Simulation summary

CdCl2 (R-3m), sheet, 1 layer | HSE06@PBE | electron affinity χ: 3.70 eV
(010) GeSiO$_{4}$ surface (#65), film 6.1 angstroms in thickness | WC | electron affinity χ: 5.33 eV
(11$\bar{2}$0) rhombohedral perovskite CsGeBr$_{3}$ surface, film 12.0 angstroms in thickness | PBE0@PBE | electron affinity χ: 2.83 eV
(010) HfTiO$_{4}$ surface (#7), film 4.7 angstroms in thickness | DFT-PBEsol | electron affinity χ: 4.01 eV
hieratite (K$_{2}$SiF$_{6}$), (110) facet, film 11.5 angstroms in thickness | DFT-PBEsol | electron affinity χ: 1.38 eV
PtS$_{2}$ (#164), sheet, 4-layer-thick film | PBE+D3(BJ) | electron affinity χ: 4.86 eV
baddeleyite-type TiO2 (P21/c), (010) surface, 4.9 Å film | DFT-PBEsol | electron affinity χ: 3.82 eV; vs measured: TiO2 (phase not stated): electron affinity 3.9 eV
NaBiSSe (Pmn21), (100) surface, 4.2 Å film | DFT-PBEsol | electron affinity χ: 3.06 eV
(101) rutile GeO$_{2}$ surface (#136), film 9.7 angstroms in thickness | DFT-PBEsol | electron affinity χ: 5.58 eV
Bi$_{3}$SbTe$_{6}$ (#8), sheet, 2-layer-thick film | DFT-HSE06 | electron affinity χ: 4.31 eV
(11$\bar{2}$0) WZ GaAs surface, film 10.0 angstroms in thickness | PBE+D3 | electron affinity χ: 3.85 eV; vs measured: GaAs (cubic, F-43m): electron affinity 4.07 eV
(100) t-ZrO$_{2}$ surface, film 5.4 angstroms in thickness | DFT-PBEsol | electron affinity χ: 2.17 eV; vs measured: ZrO2 (phase not stated): electron affinity 2.07 eV
GeSSe (P3m1), sheet, 1 layer | r2SCAN+D3(BJ) (remark: doubtful) | electron affinity χ: 5.90 eV
6R-PbI$_{2}$, sheet, 2-layer-thick film | DFT-HSE06 | electron affinity χ: 3.61 eV
(11$\bar{2}$0) Föppl-structure LiO surface, film 7.9 angstroms in thickness | HSE06@PBE | electron affinity χ: 1.90 eV
RbBiO2 (C2/c), (001) surface, 7.6 Å film | DFT-PBE | electron affinity χ: 2.28 eV